Within r²SCAN, S substituted at Si sites of the B20 CoSi(001)/bcc Ta(110) coincidence interface (1 solute per 1.15 nm², 6:15 surface unit cell match, twist angle 1°, Ta strain 2.7% and -3.2%) (remark: not checked against measurements; an idealized interface, with no sites tried inside the Ta; r2SCAN probably overstates its magnetism; the host has moments that may be an artifact; the interface was relaxed in a higher electronic state; the conductor would break within itself first) is found to have an E_seg,FS (substitutional site in bulk CoSi, solute on the CoSi fracture surface, negative if favourable) of -2.52 eV.